compound & space group & system & theory & remark & absorption onset (α = 1 μm⁻¹) [eV] \\
\hline
RbInSiO₄ & Pna2₁ & gap: HSE06, wavelength: 589, thickness: 500 & r2SCAN+rVV10 with independent particles and HSE06's gap, where absorption reaches 1 per μm & 0.68 eV above the gap & 5.42 \\